Task: estimate the rev-vdW-DF2 result for CCl4 on clean Cu(111) (coverage 1.14 per nm², reacted: split into CCl2 (on Cu) and 2 × Cl (on Cu), 2 C-Cl bonds opened) (remark: the same calculation in r2SCAN+rVV10 missed its lab check; other products may be lower).
Answer: reactive adsorption energy E_ads vs. gas-phase adsorbate (more negative = stronger binding) -1.22 eV

Task: estimate the HSE06 on r²SCAN geometries result for an O atom (bonded to 2 In and 1 Ga at 1.86 to 2.20 Å) in amorphous In-Ga-Zn oxide (In:Ga:Zn = 3:1:1) (defect-free, quenched sample 2) (remark: such values missed their lab check; a learned potential made the glass).
Answer: ¹⁷O quadrupole coupling C_Q (eQV_zz/h) 5.29 MHz

Task: estimate the scalar-relativistic Hartree-Fock result for the isolated neutral Na–Bi diatomic system (most stable electronic state found within the spin-unrestricted approach) (remark: unlike r2SCAN's).
Answer: 2M_S at R = 0.25 Å 2, 2M_S at R = 1.4 Å 2 and 2M_S at R = 1.5 Å 2

Task: estimate the RPBE on rescaled PBEsol geometries result for an unsupported (0001) film with a thickness of 0.79 nm, made of cobalt metal (#194) (number of atomic layers N = 4) (remark: this method missed its lab check on elements' work functions).
Answer: WF 4.72 eV

Task: estimate the LDA on PBEsol geometries result for randomly distributed Al_Au substitutional defects in AuAl (#11) (12% of Au sites, equivalent to 6.0 per 100 total lattice sites) (remark: the perfect host distorts too; a cell changed shape, which a film might not allow).
Answer: Fermi-level DOS per atom 0.24 states/(eV atom)

Task: estimate the LAK on r²SCAN geometries result for a Zn atom (with a share of the trapped electrons; neighbours O at 1.87 and 1.95 Å; nearest metal Ga at 2.51 Å; 1.34 Å from the defect) at an O vacancy (charge 0; the missing O was bonded to 2 Ga and 1 Zn; nearest metals Zn at 1.3 Å, Ga at 1.6 Å, Ga at 1.7 Å, Ga at 3.5 Å and In at 3.8 Å) in a-InGaZnO4 (low density, 4.75 g/cc) (remark: such values missed their lab check; a learned potential made the glass).
Answer: C_Q (e²qQ/h) of ⁶⁷Zn 43.8 MHz and quadrupole asymmetry parameter η 0.32

Q: What does ωB97M-V/SMD//B3LYP-D4 give for the second transition state in the aqueous oxidation of the Si-Si bond of Si(SiH3)2(OH)-SiH3 (a cluster model of silicon) by peracetic acid with HF (3 further explicit waters, etchant at 1 mol/L, its parts already together, multistep oxidation; at this point: Si-O forms, Si-Si breaks and O-O breaks)?
A: The Wiberg bond index of the Si–Si bond to the leaving group is 0.79, the partial charge on the central Si from IAO population analysis is 0.74 e and the net atomic charge of the leaving Si from IAO population analysis is 0.32 e.

Q: What does ωB97M-V//ωB97X-D3(BJ) give for the gas-phase dissociation W(CO)5(NCMe) → W(CO)5 + MeCN (NCMe: acetonitrile) (remark: not checked against measurements)?
A: The BDE at 0 K is 1.46 eV.